PET-MAD (a learned potential) predicts that a Σ17(530) copper grain boundary with one carbon atom in interstice 1 and another replacing the host atom at the spacious site has a segregation energy per defect of -0.154 eV, a boundary energy of 0.774 J/m² and an excess volume of 0.670 Å.

PET-MAD (a learned potential) gives a (10-11) grain boundary in Ru with O in hole 2 and O in hole 3 and O for its roomy atom and O for its tight atom, in a 4-fold cell a segregation energy per defect of -0.973 eV, a boundary energy of -0.784 J/m² and an excess volume of 0.714 Å.

PET-MAD (a learned potential) gives a (11-22) grain boundary in Ru with C in hole 2 a segregation energy per defect of -0.0348 eV and an excess volume of 0.343 Å.

PET-MAD (a learned potential) gives the Cl-doped Ir Σ5(210) grain boundary (substitution at the loose site) a segregation energy per defect of -1.86 eV and an excess volume of 1.61 Å.

PET-MAD (a learned potential) gives a Σ3 twist (110) grain boundary in Cu with S for its tight atom a segregation energy per defect of -0.595 eV, a boundary energy of 0.416 J/m² and an excess volume of 0.691 Å.

PET-MAD (a learned potential) predicts that a Σ = 7 (111) twist boundary in copper with O occupying interstice 1 has a segregation energy per defect of -0.486 eV, a boundary energy of 0.169 J/m² and an excess volume of 0.249 Å.

PET-MAD (a learned potential, grain ang: 20, relaxed ang: 15) predicts that a Σ11(113) grain boundary in Cu with a vacancy at the tight site in a 4-fold supercell has a segregation energy per defect of 0.0374 eV, a boundary energy of 0.81 J/m² and an excess volume of 0.358 Å.